[r2SCAN on HSE06 geometries] w-aluminium nitride, Ca_{Al}-Li_{Al} complex, charge 0, spin 1/2, about C1 symmetry, nucleus: N with 1 N at 1.39 Å, 2 Al at 1.95 to 1.96 Å and 1 Li at 1.96 Å, 1.39 Å from the atom with the most spin (remark: in a test radical the isotropic part was over 25% off the all-electron value): isotropic hyperfine parameter A_iso of ¹⁴N = 24.3 MHz, ¹⁴N anisotropic hyperfine constant b (A∥ = a + 2b) = 20.9 MHz
[PBEsol on HSE06 geometries] hexagonal boron nitride, Si_{B}-v_{B} complex, at the measured lattice, charge -1, spin 1/2, about C1 symmetry, nucleus: N with 2 B at 1.39 Å, 2.61 Å from the atom with the most spin: isotropic hyperfine parameter A_iso of ¹⁴N = 71.5 MHz, ¹⁴N anisotropic hyperfine constant b (A∥ = a + 2b) = 14.9 MHz, ¹⁴N NQCC = 0.91 MHz, net spin within the atom's Voronoi cell = 0.316 electrons